compound & space group & system & method & long-time local moment from DMFT [Bohr magnetons] & instantaneous local moment (DFT+DMFT) [Bohr magnetons] \\
\hline
TcBaO$_{3}$ & Pm$\bar{3}$m & double counting: following, bands: r2scan, kelvin: 600 & r2SCAN+DMFT at 600 K, paramagnetic & 2.49 & 2.74 \\